First-principles data

Q: What does ωB97M-V//ωB97X-D3(BJ) give for I⁺ elimination from AlBrI2⁺ in vacuum to yield AlBrI (remark: not checked against measurements)?
A: The dissociation energy at 0 K is 4.16 eV.

Q: What does r2SCAN+rVV10 give for the reaction Zr-O + H2O → Zr-OH + H-O of one molecule with one Zr-O bond in amorphous ZrO2 (at one 2.05 Å bond picked as typical, with the attacked Zr bonded to 6 O, and the leaving O to 3 Zr at angles of 99° and 125° to the bond) (remark: a learned potential made the glass; other bonds change too; the attacked bond doesn't fully break)?
A: The zero-point correction to the transition-state energy (relative to the free gas and the empty glass) is 0.04 eV and the zero-point correction to the reaction energy (from the free gas and the empty glass) is 0.11 eV.

Q: What does HSE06 at r2SCAN's lattice give for a C-for-N substitution complexed with a C-for-Si substitution in beta-silicon nitride in P63/m (charge -3, C1 symmetry) (remark: further local modes may be missing)?
A: The bond length C-C (at the defect) is 1.369 Å.

Task: estimate the r2SCAN-D4//ωB97X-D3(BJ) result for the gas-phase dissociative ionization e⁻ + Mg(SiH3)Cl → MgCl + SiH3⁺ + 2 e⁻ (remark: not checked against measurements).
Answer: thermochemical threshold energy at 0 K 10.66 eV